First-principles data

## BaP3 (C2/m, #12), +2% equibiaxial strain in (100)
r2SCAN50 results
theoretical smallest direct gap: 3.379 eV

## SbN9 (R-3, #148), under 2 GPa pressure
PET-OMat-S+D3(BJ) (machine-learned potential) results
lowest q = 0 optical phonon frequency ν_opt (minus sign if imaginary): 76.15 cm-1

## Ta6O (C2/m), at 20 GPa
HSE06 results
remark: without LO-TO splitting
highest Γ-point phonon frequency: 735 cm-1

## Sn3CdO4 (Amm2, #38)
r2SCAN+rVV10 results
atomic volume: 16.8 Å³/atom

## Zr2AuB2 (Cmmm)
PET-OMAD-S (machine-learned potential) results
atomic volume: 13.9 Å³/atom

## ordered Ga0.75Al0.25P0.25As0.75 (Amm2, #38), +1.5% equibiaxial strain in (001)
HSE06 results
remark: without LO-TO splitting
highest Γ-point phonon frequency: 373 cm-1

## HfMoNi6 (P-6m2)
PBEsol results
enthalpy of formation: -0.29 eV/atom

## Tl2BiAsTe4 (P2/m)
PET-OMat-S (machine-learned potential) results
enthalpy of formation: -0.20 eV/atom

## GaIn2Sb3 (I-4m2, #119)
r²SCAN results
atomic volume: 33.0 Å³/atom

## ordered In0.25Ga0.75P0.75Sb0.25 (Pm, #6)
BEEF-vdW results
B0: 58 GPa

## La2AsS (P4/mmm, #123)
HISS results
atomic volume: 27.4 Å³/atom

## ordered Sr0.5Ca0.5TiO3 (R3, #146)
PBEsol results
largest normal-mode wavenumber at the simulation cell's Brillouin-zone center: 709.6 cm-1
ΔE_mix vs. R-3 CaTiO3 and R-3 SrTiO3: -0.178 meV per atom

## InNb5 (P4/mmm, #123), +1.2% equibiaxial strain in (001)
r2SCAN+D3(BJ)-ATM results
atomic volume: 18.6 Å³/atom

## Cu3TlO2 (P2, #3), under 5 GPa pressure
r²SCAN results
atomic volume: 14.7 Å³/atom

## HfTiSi2 (Pmn21)
LDA results
remark: doubtful: it includes the strain energy of another functional's geometry
enthalpy of formation: -0.86 eV/atom

## ordered Mg0.5Cd0.5Cu2O3 (Pmm2, #25)
r²SCAN results
density ρ: 6.256 g/cc
lattice constant a: 3.996 angstrom
lattice parameter b: 9.767 angstrom
cell parameter along the c axis: 3.311 angstrom
average distance d_avg from Mg to the 6 nearest atoms: 2.135 angstrom
average distance d_avg from Cd to the 6 nearest atoms: 2.347 angstrom